Computed values

- short-circuited Ta(001)/Hf0.5Zr0.5O2(001)/Ta(001) capacitor with the film in the ferroelectric Pca2_1 phase, 8 cation planes thick, ordered alloy, bcc Ta strained to fit the film, abrupt single-domain model, polarization counted from cubic fluorite, at the interface that the polarization points away from: r2SCAN+rVV10 (remark: not checked against measurements) number of contacts per unit area between film Hf and electrode Ta atoms 11.4 per nm², shortest Hf(film)–Ta(electrode) distance 3.04 Å, average Hf(film)–Ta(electrode) contact distance 3.60 Å